DFT results

Compound	Space group	Case	Method	Remark	Result
Sr$_{3}$Al$_{2}$Si$_{2}$	Immm, No. 71	r²SCAN geometry, a < b < c setting	r²SCAN + SOC + Boltzmann transport with a constant relaxation time	the same calculation in r2SCAN missed its lab check on Hall coefficients for a constant mean free path; a component's sign depends on the scattering that is assumed; so anisotropic that a polycrystal's value can lie far from the mean	weak-field ordinary Hall coefficient at 295 K with the magnetic field along the a axis 8.91 ×10⁻¹⁰ m³/C; weak-field ordinary Hall coefficient at 295 K with the magnetic field along the b axis 0.221 ×10⁻¹⁰ m³/C; ordinary Hall coefficient R$_{0}$ in the low-field limit (T = 295 K, H ∥ c, negative for electrons) 5.49 ×10⁻¹⁰ m³/C; ordinary Hall effect (OHE) coefficient averaged over orientations at 295 K (weak field, negative for electrons) 4.88 ×10⁻¹⁰ m³/C
pristine Ru(0001)	-	ordered monolayer of the thiol C11H24OS (R-SH → RS* + ½ H2, R = 11-hydroxyundecyl), Γ = 3.97 molecules nm⁻², 1/cell	optB88-vdW on rev-vdW-DF2 geometries	not checked against measurements	SAM formation energy per molecule vs the unfunctionalized surface and gas-phase precursor (negative if exothermic) -3.37 eV
gas-phase dissociative electron attachment e⁻ + Se(SiMe3)F → Se(SiMe3)⁻ + F	-	-	PBE0-D3(BJ)//ωB97X-D3(BJ)	not checked against measurements	0 K thermochemical limit for the reaction 0.87 eV
surface reaction AlFI$_{3}$_ads → AlI$_{3}$_ads + F_ads on IrAl(110), Al/Ir termination	-	-	harmonic transition-state theory on optB88-vdW//rev-vdW-DF2	the same calculation in rev-vdW-DF2 missed its lab check on barriers; the barrier may be far too high, as the path may not begin at the reactant's lowest pose; only an estimate, as no saddle converged	common logarithm of the rate constant of the back reaction in s⁻¹ per site, at 300 °C and unit coverages 3.8
AlH$_{2}$(N(CH$_{3}$)$_{3}$)* → AlH$_{2}$* + N(CH$_{3}$)$_{3}$* on Al/Sc-terminated Al$_{3}$Sc(111)	-	-	harmonic transition-state theory on optB88-vdW//rev-vdW-DF2	the same calculation in rev-vdW-DF2 missed its lab check on barriers	base-10 logarithm of the forward reaction rate constant in s⁻¹ at 200 °C 7.4; base-10 logarithm of the forward reaction rate constant in s⁻¹ at 300 °C 8.5; base-10 logarithm of the forward reaction rate constant in s⁻¹ at 400 °C 9.3; common logarithm of the rate constant of the back reaction in s⁻¹ per site, at 300 °C and unit coverages 8.5
amorphous mixed oxide of indium, gallium and zinc in the atomic proportions 1:1:2	-	In atom (bonded to 5 O at 2.03 to 2.27 Å), melt-quench model no. 2, without defects	r²SCAN with semicore states	such values missed their lab check, which had only other elements; a learned potential made the glass	C_Q (e²qQ/h) of ¹¹⁵In 342 MHz
NO/β-Si$_{3}$N$_{4}$(0001) with 6.0 F nm⁻² and 6.0 NH nm⁻²	-	undissociated, 0.67 molecules/nm²	r²SCAN+rVV10	-	adsorbate charge state from Bader charge analysis (net charge, electron gain negative) 0.01 e; change in vacuum level on adsorption -0.07 eV; modulus of the adsorbate's Hirshfeld-projected spin magnetic moment 0.96 μ_B
Ir(CH$_{2}$CHCH$_{2}$)$_{3}$(ads) → Ir(CH$_{2}$CHCH$_{2}$)$_{2}$(CH$_{2}$CHCH)(ads) + H(ads) on the Ir(211) surface	-	-	optB88-vdW//rev-vdW-DF2	this method puts whole depositions too far uphill	ΔE$_{r}$ (each adsorbed species calculated separately) -0.76 eV
O vacancy containing two H atoms in an a-InGaZnO$_{4}$ model cooled at 3 K/ps	-	-	HSE06	a learned potential made the glass; not checked against measurements; the RPA puts such levels lower in energy	σ of ε(+2/0) over sites 0.19 eV; transition energy E(+2/0), standard deviation over sites, after any downhill jump in each charge state 0.23 eV
reactant complex of the gas-phase abstraction Pt(CH3)2(cod) + H → Pt(cyclo[CH2CH2CHCHCH2CHCHCH])(CH3)2 + H2	-	doublet; cod: 1,5-cyclooctadiene	ωB97M-V//ωB97X-D3(BJ)	not checked against measurements	enthalpy change from the free reactants at 298 K -92.7 kJ mol⁻¹
the gas-phase dissociation Ni(O2CH)⁻ → Ni⁻ + O2CH	-	-	ωB97M-V//ωB97X-D3(BJ)	not checked against measurements; a ground state's spin is unsure	ΔE of dissociation at 0 K 3.95 eV
polar orthorhombic (Pca21) HfO$_{2}$ with Y on 6.25% of the cation sites and compensating vacancies on 1.56% of the O sites	-	(111) thin film under +1% epitaxial strain, equal biaxial, one Hf$_{30}$Y$_{2}$O$_{63}$ SQS supercell, single-domain, Cartesian 1 along the longest lattice vector of the polar cell, 3 along +P with fluorite as the zero of polarization	PBEsol	not checked against measurements	elastic constant C$_{11}$ 340 GPa; elastic constant C$_{22}$ 373 GPa; elastic constant C$_{33}$ 371 GPa; elastic constant C$_{23}$ 121 GPa; elastic constant C$_{13}$ 102 GPa; elastic constant C$_{12}$ 132 GPa
anatase TiO$_{2}$ co-doped with 1 Ca and 2 Ta on Ti sites per 16 formula units	-	most stable configuration found, fully relaxed cell, P1 symmetry, ideal anatase axes with a ≤ b	PBEsol on r²SCAN+rVV10 geometries	not checked against measurements	average Born effective charge of Ti along the a axis 6.32 e; average Z*$_{bb}$(Ti) 6.43 e; average dynamical effective charge of titanium in the c direction 5.51 e; average Born effective charge of Ca along the a axis 2.69 e; average Z*$_{bb}$(Ca) 2.75 e; average dynamical effective charge of calcium in the c direction 2.64 e
low quartz (SiO$_{2}$)	-	tin substituting for silicon next to the hydrogen interstitial, charge +1, C1 symmetry, local vibrational mode: the highest of 2, mainly a stretch of O-H	r²SCAN	-	fractional contribution of the defect's hydrogen atom to the kinetic energy of the mode 0.94; fraction of the mode's kinetic energy on one O atom 0.99 Å from the defect H atom 0.06; angle between the c axis and the displacement of the defect H atom 80 degrees
clean Si(001)-2x1, rebonded SB-stepped	-	reaction PH3(g) → PH2* + H* (dissociative adsorption) at two neighbouring rebonded atoms at a step's foot (bare Si and bare Si), 4.73 nm² slab cell	HSE06-D3(BJ)//r²SCAN+rVV10	not checked against measurements; a structure isn't fully relaxed; other bonds change too; the steps were kept buckled, though a level form with spins is lower in some methods	product energy referenced to the separated reactants -2.64 eV
m-HfO$_{2}$	-	oxygen self-interstitial next to the oxygen self-interstitial, charge +1, spin 1/2, about C1 symmetry, nucleus: Hf with 8 O at 2.04 to 2.82 Å, 2.82 Å from the atom with the most spin	HSE06	the isotropic part lacks core polarization	isotropic component of the ¹⁷⁷Hf hyperfine tensor 5.39 MHz; ¹⁷⁷Hf anisotropic hyperfine parameter b (A∥ = a + 2b) 2.10 MHz